Simulation summary

Calculations on MoCl5 adsorbed on a full inhibitor layer of butanethiol (bound by BuSH → C4H9* + S* + ½ H2; 2.7 per nm²), less one molecule per cell, on bare W(110) (1.48 nm² cell) with r²SCAN+rVV10 yield a shortest Cl–W distance between the molecule and the surface (Cl in the molecule, W in the surface) of 2.47 Å, a shortest Mo–W distance between the molecule and the surface (Mo in the molecule, W in the surface) of 2.60 Å, a Δz of the precursor's Mo from the undisturbed layer's top heavy atom, positive above it of -2.2 Å and a total Bader charge of the adsorbed molecule of -1.80 e.